| Formula | Symmetry | Method | Result |
|---|---|---|---|
| Cu₆Ir₂Hg₃Mg | R3m, rhombohedral | DFT-r2SCAN | density 12.82 g/cm³; mean distance to the nearest neighbour 2.601 Å; lattice constant a 4.868 Å; lattice constant c 26.35 Å; mean distance from Mg to its 16 nearest neighbours 2.965 Å; mean distance from Hg to its 16 nearest neighbours 3.000 Å |
| Zn₃Cd₂HgTe₆ | P3m1, trigonal | DFT-PBEsol | elastic constant C13 29.39 GPa; elastic constant C33 82.32 GPa; elastic constant C44 15.31 GPa; Poisson's ratio (Hill average) 0.326; longitudinal speed of sound in a polycrystal 3.328 km/s; transverse speed of sound in a polycrystal 1.691 km/s |